Calculated properties

compound; symmetry; method; remark; result
trigonal CMgSeZr; P3m1; DFT (PBE); without LO-TO splitting; top zone-centre optical mode 761 cm-1
monoclinic Cs4S3SnTe; Cc; MACE-MPA-0 (machine-learned potential); -; mean atomic volume 46 Å^3/atom